First-principles data

compound, system, theory, remark, change in vacuum level on adsorption (after minus before) [eV]
OH-terminated amorphous SiO₂ (4.1 OH nm⁻²), "adsorbed product of the step O-H* + (O)2Si(OEt)2* → (O)3Si(OEt)* + EtOH (earlier: Si(OEt)4 binds at O-H and loses OEt as EtOH, then the grafted group loses OEt as EtOH to another O-H), 0.69 nm⁻² coverage", r2SCAN on r2SCAN+rVV10 geometries, "one small patch, and a learned potential made the glass; the surface is metastable, as it has a lower form; the product may have lower forms", -0.10